DFT results

We ran DD-r²SCAN + one-dimensional multiphonon theory with HSE06 coupling on a C substitutional on B (C_B) in zinc-blende boron nitride (overall spin moment 1 μB when the defect charge is 0, 0 μB when it is -1) (remark: one charge is never the lowest (negative U); near or past the s-wave limit, so it only shows fast capture; such values missed their lab check badly, and real capture can be far faster) and found that its direct multiphonon capture cross-section at 300 K (electron capture at charge 0) is 2e-13 cm². When an O atom (bonded to 2 Ga and 1 Zn; 3.34 Å from the defect) at an O vacancy (charge +2; the missing O was bonded to 3 Ga; nearest metals Ga at 1.7 Å, Ga at 2.4 Å, Ga at 2.7 Å, Ga at 2.9 Å and Ga at 3.2 Å) in amorphous gallium-zinc oxide (5:1 Ga:Zn) is calculated with HSE06 on r²SCAN geometries (remark: such values missed their lab check; a learned potential made the glass), the quadrupole coupling C_Q of ¹⁷O is 4.82 MHz.